Simulation summary

r2SCAN+rVV10 gives a free-standing ZrO2 slab (parent phase: monoclinic P21/c, orientation: (110), cation layers: 8) (added O coverage of 3 per 39 Å² on each face, bound as peroxide) (remark: not checked against measurements) a mean bond length of peroxide O bound to 3 cations (at the surface) of 2.27 Å and a mean Bader charge of peroxide O bound to 3 cations (at the surface) of -0.75 e.
r2SCAN+rVV10 predicts that a freestanding (101)-oriented tetragonal HfO2 (P42/nmc) thin film with a thickness of 5 cation layers (indexed to lattice parameters 3.6, 3.6 and 5.2 Å, peroxo groups on both faces, from 4 added O per 45 Å² cell on each) (remark: not checked against measurements; the film left that phase as it relaxed, and what it became depends on the search) has a mean bond length of peroxide O bound to 3 cations (at the face with the lower vacuum level) of 2.22 Å and a mean Bader charge of peroxide O bound to 3 cations (at the face with the lower vacuum level) of -0.75 e.
r2SCAN+rVV10 gives a freestanding (101)-oriented tetragonal Hf0.5Zr0.5O2 (P42/nmc) thin film with a thickness of 5 cation layers (alternating Hf/Zr planes, coverage of 4 O_ads (peroxo) per 45 Å² per side, indexed to a 3.6 × 3.6 × 5.2 Å cell) (remark: not checked against measurements; it may have no barrier to the lower form; only metastable) a mean bond length of peroxide O bound to 3 cations (at the face with the lower vacuum level) of 2.18 Å and a mean Bader charge of peroxide O bound to 3 cations (at the face with the lower vacuum level) of -0.79 e.